First-principles data

crystal; symmetry; system; functional; substitutional energy [eV]
Al2GaInO6; R3; Sn_{Ga} center, on 1 of 4 sublattice sites; PET-OMat-S (machine-learned potential); 1.87